Within LDA, WMoGeSi3 in P4mm, tetragonal ((001) plane strained biaxially by -1%) is found to have an average DOS within approximately ±0.2 eV of the Fermi level of 0.129 states/eV per atom, a strain energy of 4.392 meV per atom and an average in-plane stress (tensile positive) of -5.151 GPa.
Within LDA, ZnAl2CGe in P3m1, trigonal is found to have an average DOS within approximately ±0.2 eV of the Fermi level of 0.425 states/eV per atom.
Within PBE+D3(BJ), SnOS in P4/nmm, tetragonal is found to have an average DOS within approximately ±0.2 eV of the Fermi level of 0.439 states/eV per atom.
Within r2SCAN, iron in Fm-3m, cubic ((001)-plane biaxial strain: +1.6%, cell clamped out of plane) (remark: doubtful) is found to have an average DOS within approximately ±0.2 eV of the Fermi level of 1.615 states/eV per atom and an avg. Fermi velocity vF of 3.732 10⁵ m/s.
TaHfSe4 in P-6m2 was studied in r2SCAN+D3(BJ), where its average DOS within approximately ±0.2 eV of the Fermi level equals 0.431 states/eV per atom.
Within r2SCAN, ScIn2P2As in P-6m2, hexagonal (under 4.5 GPa) is found to have an average DOS within approximately ±0.2 eV of the Fermi level of 0.152 states/eV per atom.
H4FePtO4 in P2/m, monoclinic (cell parameters taken from H4FeNiO4) was studied in r2SCAN+rVV10, where its average DOS within approximately ±0.2 eV of the Fermi level equals 0.197 states/eV per atom, its spin polarisation near the Fermi level equals -3.42 % and its largest atomic spin magnetic moment equals 3.466 Bohr magnetons.
BiSb in F-43m was studied in PBEsol, where its average DOS within approximately ±0.2 eV of the Fermi level equals 0.511 states/eV per atom and its total-energy difference E − E_R3m equals 331.4 meV per atom.
Sn2GePb in P3m1, trigonal was studied in PBEsol, where its average DOS within approximately ±0.2 eV of the Fermi level equals 0.216 states/eV per atom and its avg. Fermi velocity vF equals 4.152 10⁵ m/s.
cubic lanthanum titanium trioxide was studied in LAK, where its average DOS within approximately ±0.2 eV of the Fermi level equals 0.423 states/eV per atom.
SnSi3Ge4 in P3m1 (+3% shear strain between [0001] and [1-100]) was studied in GFN1-xTB (tight binding), where its average DOS within approximately ±0.2 eV of the Fermi level equals 0.090 states/eV per atom, its strain energy equals 1.782 meV per atom and its tangential stress equals 0.769 GPa.
zirconium trichloride in P6_3/mcm, hexagonal ((10-10)-plane biaxial strain: -3.6%, cell clamped out of plane) was studied in rev-vdW-DF2 (remark: doubtful: the average over energy may be far from the value at the Fermi level itself, and can even change the other way), where its average DOS within approximately ±0.2 eV of the Fermi level equals 0.351 states/eV per atom.
VMoC2 in R-3m, rhombohedral was studied in RPBE, where its average DOS within approximately ±0.2 eV of the Fermi level equals 0.561 states/eV per atom and its avg. Fermi velocity vF equals 5.105 10⁵ m/s.
CoPtSi2 in Pmc2_1, orthorhombic ((001)-plane biaxial strain: +2.25%, cell clamped out of plane) was studied in optB88-vdW, where its average DOS within approximately ±0.2 eV of the Fermi level equals 0.215 states/eV per atom.
Ge3PbC4 in P3m1 was studied in PBEsol, where its average DOS within approximately ±0.2 eV of the Fermi level equals 0.497 states/eV per atom.
Ni2LiAg3H4 in Amm2, orthorhombic was studied in r2SCAN, where its average DOS within approximately ±0.2 eV of the Fermi level equals 0.220 states/eV per atom.
Within r2SCAN, Au2AgGe in Amm2, orthorhombic is found to have an average DOS within approximately ±0.2 eV of the Fermi level of 0.331 states/eV per atom.
RuCoPdNi in Pmmm, orthorhombic was studied in PBE (remark: doubtful), where its average DOS within approximately ±0.2 eV of the Fermi level equals 1.321 states/eV per atom.
AgPbAs in P42/mmc was studied in PBE, where its average DOS within approximately ±0.2 eV of the Fermi level equals 0.259 states/eV per atom.
Ti2Ta2NbIr5 in P4/mmm was studied in r2SCAN, where its average DOS within approximately ±0.2 eV of the Fermi level equals 0.714 states/eV per atom.
tau-AlMn was studied in PBE, where its average DOS within approximately ±0.2 eV of the Fermi level equals 0.540 states/eV per atom, its avg. Fermi velocity vF equals 4.629 10⁵ m/s, its spin polarisation near the Fermi level equals -39.57 %, its shear modulus (VRH average) equals 83.28 GPa, its Hill-averaged Young's modulus equals 206.2 GPa and its C11 equals 286.1 GPa.
PbSiCSn in R3m, rhombohedral was studied in vdW-DF-C09, where its average DOS within approximately ±0.2 eV of the Fermi level equals 0.361 states/eV per atom and its avg. Fermi velocity vF equals 8.267 10⁵ m/s.
Mn2CuCoGe2 in P-6m2, hexagonal was studied in PW91, where its average DOS within approximately ±0.2 eV of the Fermi level equals 0.714 states/eV per atom, its spin polarisation near the Fermi level equals -14.33 % and its largest atomic spin magnetic moment equals 2.801 Bohr magnetons.
hcp thallium metal was studied in PBE, where its average DOS within approximately ±0.2 eV of the Fermi level equals 0.462 states/eV per atom, its avg. Fermi velocity vF equals 10.54 10⁵ m/s, its shear modulus (VRH average) equals 5.26 GPa, its Hill-averaged Young's modulus equals 14.83 GPa, its C11 equals 29.66 GPa and its C12 equals 25.22 GPa. In the lab, Tl (P63/mmc) shows a shear modulus of 2.8 GPa (hexagonal), a Young's modulus of 8.1 GPa (hexagonal), a C11 of 41.9 GPa (α-Tl, hcp) and a C12 of 36.6 GPa (hexagonal, single crystal, 298 K).
Pd3Cu3Ge2 in R-3m, rhombohedral (under 4 GPa) was studied in PBE, where its average DOS within approximately ±0.2 eV of the Fermi level equals 0.399 states/eV per atom.
Within PBE, SrTiPt2Ga2 in Imm2, orthorhombic (under 0.5 GPa) is found to have an average DOS within approximately ±0.2 eV of the Fermi level of 0.695 states/eV per atom.
Within PBE+D3(BJ), Sc2Bi2S3 in R-3m, rhombohedral is found to have an average DOS within approximately ±0.2 eV of the Fermi level of 0.851 states/eV per atom.
aluminum diboride in P6/mmm, hexagonal ((0001) plane strained biaxially by -3%) was studied in AM05, where its average DOS within approximately ±0.2 eV of the Fermi level equals 0.126 states/eV per atom.
Within vdW-DF-cx, ZrPtSe4 in P-3m1 is found to have an average DOS within approximately ±0.2 eV of the Fermi level of 0.150 states/eV per atom.
Within LDA, LiNbNCl in P-6m2, hexagonal ((0001) plane strained biaxially by +2.4%) is found to have an average DOS within approximately ±0.2 eV of the Fermi level of 0.569 states/eV per atom.
CrN in P63/mmc was studied in vdW-DF-cx (remark: doubtful), where its average DOS within approximately ±0.2 eV of the Fermi level equals 0.707 states/eV per atom and its avg. Fermi velocity vF equals 3.663 10⁵ m/s.
CsCl-type AuMn was studied in PBEsol (remark: not the ground state), where its average DOS within approximately ±0.2 eV of the Fermi level equals 0.589 states/eV per atom, its avg. Fermi velocity vF equals 6.384 10⁵ m/s, its spin polarisation near the Fermi level equals -43.77 %, its largest atomic spin magnetic moment equals 3.977 Bohr magnetons, its shear modulus (VRH average) equals 38.14 GPa and its Hill-averaged Young's modulus equals 104.5 GPa. As measured, AuMn (body-centred tetragonal, c/a < 1, P4/mmm) has an ordered moment of 4.2 μB (for Mn).